Calculated properties

Task: estimate the r²SCAN+rVV10 result for a C atom (in CH3; bonded to 3 H, and to 3 Ta of the surface; one of 2 alike) of reacted GaMe3 (split into CH3Ga (on Ta) and 2 × CH3 (on Ta)) on bare Ta(110) surface (coverage 0.81 per nm²) (remark: other products may be lower).
Answer: smallest bond length d(C–H) 1.10 Å, maximum C–H bond length 1.12 Å, min. C-Ta bond length (to surface) 2.42 Å, d_max(C–Ta_surf) 2.45 Å and height relative to the topmost heavy atom of the surface before adsorption 1.7 Å

Q: What does r²SCAN+rVV10 give for a C atom (in C9H17N2Zr; bonded to 3 H and N; one of 4 alike) of the adsorbed product of the step O-H* + ZrCp(NMe2)3 → O-Zr(C5H5)(NMe2)2* + HNMe2 on (0001) face of alpha-phase Al2O3, hydroxylated to 5.1 terminally bound and 5.1 bridge-bonded OH per nm² (coverage 0.73 per nm²) (remark: the product may have lower forms)?
A: The smallest bond length d(C–H) is 1.09 Å, the maximum C–H bond length is 1.10 Å, the bond distance R(C–N) is 1.45 Å and the height relative to the topmost heavy atom of the surface before adsorption is 3.5 Å.

Q: What does r²SCAN+rVV10 give for a C atom (in a molecule with no bond to the surface; bonded to 3 H and Ga) of intact adsorbed GaMe on (101)-oriented α-cristobalite SiO2 with a single-silanol surface concentration of 4.9 × 10¹⁴ cm⁻² (coverage 0.61 per nm²) (remark: at best metastable, as a reacted form is lower)?
A: The smallest bond length d(C–H) is 1.09 Å, the maximum C–H bond length is 1.10 Å, the bond distance R(C–Ga) is 2.03 Å and the height relative to the topmost heavy atom of the surface before adsorption is 2.3 Å.

Q: What does r²SCAN+rVV10 give for a C atom (bonded to 3 H and C; one of 3 alike) of intact adsorbed tBuOH on bare Ru(0001) surface (coverage 0.99 per nm²)?
A: The smallest bond length d(C–H) is 1.09 Å, the maximum C–H bond length is 1.10 Å, the C-C bond distance is 1.51 Å and the height relative to the topmost heavy atom of the surface before adsorption is 3.2 Å.

Q: What does r²SCAN+rVV10 give for a C atom (in C2H6Ga; bonded to 3 H and Ga; one of 2 alike) of the adsorbed product of the step GaMe3 → GaMe2* + Me* on bare wurtzite ZnO(10-10) (coverage 0.75 per nm²) (remark: the product may have lower forms)?
A: The smallest bond length d(C–H) is 1.09 Å, the maximum C–H bond length is 1.10 Å, the bond distance R(C–Ga) is 1.97 Å and the height relative to the topmost heavy atom of the surface before adsorption is 2.5 Å.

Q: What does r²SCAN+rVV10 give for a C atom (bonded to 2 H, C and Al, and to W of the surface; C-C 1.53 Å, C-Al 1.99 Å, C-surface W 2.77 Å; one of 2 alike) of intact adsorbed AlEt3 on bare W(110) surface (coverage 0.88 per nm²) (remark: at best metastable, as a reacted form is lower)?
A: The smallest bond length d(C–H) is 1.10 Å, the maximum C–H bond length is 1.12 Å and the height relative to the topmost heavy atom of the surface before adsorption is 2.8 Å.

Q: What does r²SCAN+rVV10 give for a C atom (bonded to 2 H, and to O and 2 Hf of the surface) of intact adsorbed CH2 on amorphous HfO2 with 6.7 OH per nm² (coverage 0.84 per nm²) (remark: one small patch, and a learned potential made the glass; at best metastable, as a reacted form is lower; a bond of the surface opens)?
A: The smallest bond length d(C–H) is 1.10 Å, the maximum C–H bond length is 1.11 Å, the C–O bond length to the surface is 1.44 Å, the min. C-Hf bond length (to surface) is 2.35 Å, the d_max(C–Hf_surf) is 2.54 Å and the height relative to the topmost heavy atom of the surface before adsorption is -2.0 Å.

Task: estimate the r²SCAN+rVV10 result for a C atom (in C2H5Zn; bonded to 2 H, C and Zn, and to Si of the surface) of reacted ZnEt2 (split into C2H5Zn (on C and Si) and C2H5 (on Si)) on non-passivated (11-20) surface of 4H-SiC (coverage 0.93 per nm²) (remark: other products may be lower).
Answer: smallest bond length d(C–H) 1.10 Å, maximum C–H bond length 1.11 Å, C-C bond distance 1.53 Å, bond distance R(C–Zn) 2.04 Å, C–Si bond length to the surface 2.20 Å and height relative to the topmost heavy atom of the surface before adsorption 2.0 Å